Simulation summary

We ran DFT-LDA on LaNi2Sb2 (I4/mmm) and found that its volume per atom is 19.4 Å³/atom.
When Cu$_2$Ag$_2$Co (I4/mmm, No. 139) (-1% biaxial strain in the (001) plane) is calculated with DFT-LDA, the volume per atom is 12.8 Å³/atom.
When Ti$_2$YLiO$_6$ (R3, No. 146) (-0.5% uniaxial strain along [11-20]) is calculated with DFT (r2SCAN), the strain energy E$_s$ is 0.197 meV atom⁻¹ and the uniaxial tensile stress (negative in compression) is -0.968 GPa.
When BiLuO$_2$ (R$\bar{3}$m, No. 166) is calculated with DFT (r2SCAN), the volume per atom is 17.6 Å³/atom.
We ran hybrid DFT (HSE06) on ordered ZnSe$_{0.25}$S$_{0.25}$Te$_{0.5}$ (Fmm2, No. 42) and found that its calculated electronic band gap is 1.93 eV.
We ran HSE06+D3 on AgH$_4$WNSe$_4$ (I$\bar{4}$, No. 82) (on the lattice of AgH4WNS4) and found that its lowest photon energy hν with α ≥ 10 μm⁻¹ is 2.186 eV, its R(589 nm) is 32.49 %, its refractive index n (λ = 589 nm) is 3.641, its extinction coefficient k at 589 nm is 0.187, its refractive index n (λ = 193 nm) is 1.812 and its extinction coefficient k at 193 nm is 1.300.
We ran DFT (r2SCAN) on BaPbSn2O6 (Amm2) (+1% biaxial strain in the (001) plane, other dimensions held) and found that its calculated electronic band gap is 1.65 eV.
When Ga$_2$ZnSeTe$_3$ (P1, No. 1) (P1 order with 42% unlike pairs) is calculated with DFT (PBEsol), the formation energy per atom is -0.39 eV/atom.